{"compound": "GaAs (F-43m) with Te on 1.56% of the As sites (3.4×10²⁰ cm⁻³)", "system": "periodic array of neutral dopants, at the undoped r2SCAN lattice, site symmetry -43m", "method": "r²SCAN", "remark": "not checked against measurements", "mean radius R_1 of the first coordination shell of Te [Å]": 2.679, "displacement of the Te atom from its ideal lattice site [Å]": 0.00, "average nearest-neighbor distance of the replaced atom in the undoped crystal [Å]": 2.454}